Calculated properties

## WSSe in P3m1
GFN1-xTB (tight binding) results
volume: 17.9 Å³/atom

## ZrTi3Se8 in P-4m2
r2SCAN meta-GGA results
volume: 24.2 Å³/atom

## SnSi4Ge5 in Imm2
MACE-MPA-0 (machine-learned potential) results
volume: 23.0 Å³/atom

## Cd4S3Se in R-3m
PET-MAD-S 1.6 (machine-learned potential) results
volume: 20.9 Å³/atom